* In3Ga2AsBi4 (space group Imm2): r²SCAN density of states N(E) averaged over approximately EF ± 0.2 eV 0.057 states/eV per atom
* tetragonal Li2InAlSe4 (space group I-4, #82): PET-OMAD-S+D3(BJ) (machine-learned potential) volume per atom 23 Å³ per atom
* Ge3SnC4 (space group Pm): r²SCAN E_form 0.9 eV atom⁻¹
* tetragonal Cr3S2 (space group I4/mmm, #139): rVV10 density of states N(E) averaged over approximately EF ± 0.2 eV 1.248 states/eV per atom, G_VRH 29.10 GPa, Young's modulus (Voigt–Reuss–Hill average) 77.42 GPa, elastic stiffness constant C11 230.6 GPa, elastic stiffness constant C12 59.85 GPa, elastic stiffness constant C13 29.10 GPa